atomic O adsorbed on Ge(100)-(2×1), with one Cl on each dimer atom, coverage 0.78 per nm² / r2SCAN+rVV10 (remark: a bond of the surface opens) / E_def(surface): 0.89 eV / interaction energy of the deformed adsorbate and surface: -6.36 eV / E_ads,nl (nonlocal dispersion part of the adsorption energy): -0.11 eV / change in zero-point energy upon adsorption: 0.08 eV / highest harmonic ν̃ of the adsorbate: 801 cm⁻¹
SiMe3(NMe2) adsorbed on Si(111), with one CH3 on each top Si atom, coverage 0.87 per nm², intact / r2SCAN+rVV10 / E_def(surface): 0.01 eV / E_def(adsorbate): 0.01 eV / interaction energy of the deformed adsorbate and surface: -0.45 eV / E_ads,nl (nonlocal dispersion part of the adsorption energy): -0.32 eV